First-principles data

Within GGA-PBEsol, LaPtIn in P$\bar{6}$2m, no. 189 is found to have an electronic density of states near the Fermi level (within about 0.2 eV) of 0.746 states/eV per atom.

The (100) face of SrCu$_2$Sb$_2$ in P4/nmm, no. 129 (9.0 Å slab) was studied in r2SCAN meta-GGA, where its electronic density of states near the Fermi level (within about 0.2 eV) equals 0.418 states/eV per atom.

Within DFT-LDA, Cu$_3$Sn in Pmmn, no. 59 is found to have an electronic density of states near the Fermi level (within about 0.2 eV) of 0.275 states/eV per atom.

A (100) film of IrRh5 (about 13 Å thick ({111} on the underlying cubic axes), with Co for the outermost Rh) was studied in DFT-LDA, where its electronic density of states near the Fermi level (within about 0.2 eV) equals 1.454 states/eV per atom, its spin polarization ratio near the Fermi energy equals -16.29 % and its maximum atom-resolved spin moment equals 1.810 μB.

The (100) face of rutile RuO$_2$ (11.2 Å slab) was studied in GGA-PBE, where its electronic density of states near the Fermi level (within about 0.2 eV) equals 0.582 states/eV per atom.

Within GGA-PBEsol, the (11$\bar{2}$0) face of MnFe$_3$ in P$\bar{6}$m2, no. 187 (6.1 Å slab) (remark: doubtful) is found to have an electronic density of states near the Fermi level (within about 0.2 eV) of 2.054 states/eV per atom.

Within GGA-PBEsol, the (010) face of Mg$_3$NiC$_4$ in Immm, no. 71 (6.5 Å slab) is found to have an electronic density of states near the Fermi level (within about 0.2 eV) of 0.444 states/eV per atom.

Within GGA-PBEsol, the (100) face of WGeSi in Ibam, no. 72 (4.0 Å slab) is found to have an electronic density of states near the Fermi level (within about 0.2 eV) of 0.705 states/eV per atom.